DFT results

According to HSE06, CuWTiHf (Imm2, No. 44) has a density of states within about 0.4 eV of the Fermi level of 0.592 states/eV per atom.